First-principles data

r2SCAN+rVV10 gives C4H8Cl2N8Zn (space group #2) a N–H nearest-neighbor distance of 1.01 Å, a C–N nearest-neighbor distance of 1.17 Å, a Zn–N nearest-neighbor distance of 1.94 Å and a Zn–Cl nearest-neighbor distance of 2.25 Å.
DFT (r2SCAN) predicts that BaSrAl2Si2 (space group P-3m1) has a Ba 5p electron count per atom (filled states) of 6.0, an occupied Ba 5p band centre relative to EF of -13.81 eV, an Al 3p electron count per atom (filled states) of 2.6, an occupied Al 3p band centre relative to EF of -3.11 eV, a Si 3p electron count per atom (filled states) of 3.5 and an occupied Si 3p band centre relative to EF of -2.84 eV.
r2SCAN+rVV10 gives Ag2Ga2Te3S (space group #5) an electron effective mass at 7° from the a axis of 0.10 m_0, an electron m* at 7° relative to the a–b plane normal of 0.13 m_0 and an electron effective mass along the b axis of 0.13 m_0.
r2SCAN+rVV10 gives Cs8H5F3 (space group #166) an energy separation ΔE to the next valence band of 0.58 eV.
DFT (r2SCAN) predicts that Ba2SrMoO6 (space group #225) has a mean Bader atomic volume of barium of 24.5 Å³, a mean Bader atomic volume of strontium of 14.8 Å³, a mean Bader atomic volume of molybdenum of 8.2 Å³ and a mean Bader atomic volume of oxygen of 14.5 Å³.
DFT (r2SCAN) predicts that Ta2MnCo (space group #225) has a N_5d(EF) of Ta in states/(eV·Ta atom) of 0.34, a N_3d(EF) of Mn in states/(eV·Mn atom) of 0.22 and a N_3d(EF) of Co in states/(eV·Co atom) of 0.16.
DFT (r2SCAN) gives calcium iridate (CaIrO3) (space group #167) a mean Bader atomic volume of calcium of 11.3 Å³, a mean Bader atomic volume of iridium of 12.2 Å³ and a mean Bader atomic volume of oxygen of 11.4 Å³.
DFT (r2SCAN) gives In3GeO6 (space group #36) a Ge 4p electron count per atom (filled states) of 1.0, an occupied Ge 4p band centre relative to EF of -7.84 eV, an O 2p electron count per atom (filled states) of 4.9 and an occupied O 2p band centre relative to EF of -6.20 eV.